Computed values

formula & symmetry & system & method & remark & result \\
\hline
triclinic ordered Sn3SbTe0.5Se1.5 & P-1 & S on the Se site (S(Se)) (site 2 of 2), 1 of 9 replaced & optB88-vdW & doubtful: it includes the strain energy of another functional's geometry & substitution energy -0.35 eV \\
rhombohedral Ru2IrNiAl4 & R-3m & - & mTASK & - & density of states within about 0.4 eV of the Fermi level 0.167 states/eV per atom \\
Co7Ge3 & C2/m & - & MACE-MPA-0 (machine-learned potential) & - & bulk modulus 199 GPa \\
rhombohedral InAl5As6 & R3 & neutral interstitial In (In(i)), 24-atom host supercell & DFT-HSE06 & doubtful & net spin moment of the cell 0.250 μB; largest spin moment on one atom 0.013 μB \\
(110) tetragonal ordered YTe0.5Se0.5 surface & P4mm & 14.5 Å thick film & PET-OMAD-S (machine-learned potential) & doubtful & surface energy 0.34 J/m2 \\
monoclinic Nb2Te & C2/m & I on the Te site (I(Te)) (site 2 of 2), 1 of 12 replaced & DFT-r2SCAN & - & density of states within about 0.4 eV of the Fermi level 0.586 states/eV per atom \\
(101) tetragonal ZrW4Mo5 surface & P4/mmm & 6.2 Å thick film & HISS & doubtful & density of states within about 0.2 eV of the Fermi level 0.537 states/eV per atom \\
monoclinic VMn2Se3 & Pm & neutral Se vacancy defect (Va(Se)) (next to 3 Mn and 1 V), 24-atom supercell, elemental reference states & SevenNet-l3i5 (machine-learned potential) & doubtful: it includes the strain energy of another functional's geometry & defect formation energy 2.56 eV \\
orthorhombic Sc3CAs & Cmcm & La on the Sc site (La(Sc)) (14-fold site), 16.7% La doping & HSEsol & - & density of states within about 0.4 eV of the Fermi level 0.566 states/eV per atom \\
tetragonal TaW5Mo4 & P4/mmm & neutral Mo-on-W antisite defect (Mo(W)) (site 3 of 3), 40-atom host supercell & DFT-r2SCAN & - & density of states within about 0.4 eV of the Fermi level 0.477 states/eV per atom \\
orthorhombic Y2AgNi3Ge4 & C222 & Al on the Ge site (Al(Ge)) (site 2 of 3), 1 of 12 replaced & DFT-HSE06 & doubtful: it includes the strain energy of another functional's geometry & substitution energy -0.27 eV \\
(10-10) hexagonal BaCu2Si surface & P6_3/mmc & 10.7 Å thick film & optB88-vdW & - & density of states within about 0.2 eV of the Fermi level 0.413 states/eV per atom \\